First-principles data

Task: estimate the r2SCAN meta-GGA result for silver replacing magnesium in magnesium fluoride [Pbcn, #60] (site fraction 1/8).
Answer: substitution energy 8.30 eV